Computed values

crystal  symmetry  method  volume [Å³/atom]
HfZrSn2Te8  I-4m2  MACE-MPA-0 (machine-learned potential)  36